r2SCAN+U shifted to the HSE06 gap run on TlU(AsO4)2 [P-3m1] finished: ordinary index n_o at 589 nm (E ⊥ c) = 1.85, refractive index along the c axis at 589 nm = 1.91
r2SCAN+rVV10 shifted to the HSE06 gap run on 1T-zirconium diselenide [P-3m1] finished: ordinary index n_o at 589 nm (E ⊥ c) = 4.85, refractive index along the c axis at 589 nm = 4.02
r2SCAN+rVV10 shifted to the HSE06 gap run on Na4ScPu3Se8 [R-3m] finished: ordinary index n_o at 589 nm (E ⊥ c) = 3.18, refractive index along the c axis at 589 nm = 2.42
r2SCAN shifted to the HSE06 gap run on Na3PdIn2O6 [C2/m] finished: principal refractive index at 589 nm (axis nearly normal to the ab plane) = 2.05, real part of the refractive index at 589 nm with the electric field 17° off the b axis = 2.24, n(589 nm) at 17° from the a axis = 2.31
r2SCAN+rVV10 shifted to the HSE06 gap run on C12H16B2CaO6 [P-1] finished: real part of the refractive index at 589 nm with the electric field 13° off the b axis = 1.65, n(589 nm) at 7° from the a axis = 1.75, principal index of refraction at λ = 589 nm with vibration direction 22° from c = 1.85
r2SCAN+U shifted to the HSE06 gap run on KUGeO5 [C2/c] finished: n(589 nm) at 15° from the a axis = 1.83, index of refraction for b-polarized light (589 nm) = 1.86, principal index of refraction at λ = 589 nm with vibration direction 10° from c = 1.90
r2SCAN shifted to the HSE06 gap run on SrGa2(SeO3)4 [P-1] finished: real part of the refractive index at 589 nm with the electric field 19° off the b axis = 1.82, principal index of refraction at λ = 589 nm with vibration direction 14° from c = 1.91, n(589 nm) at 3° from the a axis = 1.95
r2SCAN+U shifted to the HSE06 gap run on Ni3(SeO3)3·H2O [P-1] finished: principal index of refraction at λ = 589 nm with vibration direction 31° from c = 1.86, real part of the refractive index at 589 nm with the electric field 60° off the b axis = 1.89, n(589 nm) at 29° from the a axis = 1.93